| compound | case | theory | remark | log10 of the diffusivity's Arrhenius prefactor in cm²/s (charge +1, 100 to 400 °C) |
|---|---|---|---|---|
| interstitial H in amorphous Ga-Zn oxide (Ga:Zn = 5:1) | 174-atom sample no. 5 | HSE06 (relaxed in HSE06) + transition-state theory with r²SCAN prefactors | a learned potential made the glass; the activation energy is too high, to judge by measurements | -1.8 |